Simulation summary

formula	space group	case	theory	remark	result
a-InZnO (In:Zn = 1:5)	-	In atom (neighbours O at 2.09, 2.12, 2.16, 2.24, 2.35 and 2.44 Å; nearest metal Zn at 3.07 Å), pristine, quenched model 6	r²SCAN	not checked against measurements; a learned potential made the glass	In 1s binding energy shift in the initial-state approximation, relative to the In mean in the pristine film 0.01 eV
fluorinated monoclinic HfO2(-111), with 18.3 F per nm²	-	one impact of a neutral 25 eV Ar atom, incident at 75° from the normal, on a line that passes 0.66 Å from F 1.8 Å above the top and 1.29 Å from F 1.0 Å above the top, slab at 0 K, at the moment of the greatest force on the projectile	PBEsol on r2SCAN geometries	not checked against measurements; one trajectory, not a mean	system potential energy measured from that of the unperturbed target and the free projectile 4.93 eV
ZnInGaO4	R3m	Sc on Zn's site, ordered model, charge +1, no free-carrier scattering, 1e20 defects/cm³	r2SCAN + T-matrix and Boltzmann transport	this method missed its lab check on dopants that give free carriers; the defect's scattering is probably a little low; the real, disordered material conducts heat much less well	average inverse phonon lifetime due to defects at 0.5 THz 0.0035 ns⁻¹; average inverse phonon lifetime due to defects at 1 THz 0.046 ns⁻¹; average inverse phonon lifetime due to defects at 1.5 THz 0.24 ns⁻¹; average inverse phonon lifetime due to defects at 2 THz 0.91 ns⁻¹
uncovered (0001) face of cobalt	-	F atom (bonded to 3 Co of the surface; one of 2 alike) of the adsorbed product of the step WF5* → WF4* + F* (earlier: WF6 dissociates at its bond to F), surface concentration Γ = 1.19 nm⁻²	RPBE ΔSCF on r2SCAN+rVV10 geometries	not checked against measurements; the product may have lower forms	BE(F 1s) + Φ(adsorbate-free surface) − BE(F 1s, F bonded to W in WF$_{6}$ gas) -4.66 eV
amorphous phase of In-Ga-Zn-O with 2:3:1 cation stoichiometry	-	Zn atom (bonded to 4 O; 3.03 Å from the defect) at an O vacancy holding one H (charge +1; as H on metal; the missing O was bonded to 2 In and 1 Ga; nearest metals Ga at 1.9 Å, In at 1.9 Å, In at 2.5 Å, Ga at 2.9 Å and Zn at 3.0 Å)	HSE06 on r2SCAN geometries	such values missed their lab check; a learned potential made the glass; the sign means little, as η is near 1	⁶⁷Zn quadrupolar coupling constant C_Q -23.7 MHz
BN	F$\bar{4}$3m, No. 216	beryllium substitutional on boron next to a vacancy on the nitrogen sublattice, charge +1, spin 1/2, about C3v symmetry, nucleus: B with 4 N at 1.55 to 1.60 Å, 2.4 Å from the atom with the most spin, mean of 6 alike	DD-PBE0 on HSE06 geometries	-	isotropic hyperfine parameter a for ¹¹B 4.98 MHz; b(¹¹B) (A∥ = a + 2b) 0.87 MHz; nuclear quadrupole coupling constant of ¹¹B 0.62 MHz; spin-up minus spin-down electron count in the atom's Voronoi cell 0.006 electrons
GaN	-	zinc substitutional on gallium next to a zinc substitutional on gallium, ground-state structure at each charge state q	HSE	not checked against measurements	relaxation volume in charge state 0 3.4 Å³; slope of the defect formation energy versus biaxial strain in the (001) plane (tensile positive) for charge state 0 3 meV/%; dE_f/dε for uniaxial stress ∥ [100] (ε > 0 in tension, q = 0, min. over orientations) -2 meV/%; strain derivative of the defect formation energy for uniaxial stress along [100] (tensile strain positive), charge state 0, maximum over defect orientations 6 meV/%
α-Al$_{2}$O$_{3}$	R$\bar{3}$c, No. 167	hafnium substitutional on aluminum next to a zinc substitutional on aluminum, charge -1, spin 1/2, about C1 symmetry, nucleus: O with 3 Al at 1.81 to 1.94 Å and 1 Hf at 2.08 Å, 2.08 Å from the atom with the most spin	DD-PBE0 on HSE06 geometries	-	isotropic ¹⁷O hyperfine constant A$_{iso}$ 2.70 MHz; axial component of the ¹⁷O hyperfine tensor, (A∥ − A$_{iso}$)/2 -6.12 MHz; e²qQ/h for ¹⁷O 2.13 MHz; spin-up minus spin-down electron count in the atom's Voronoi cell 0.071 electrons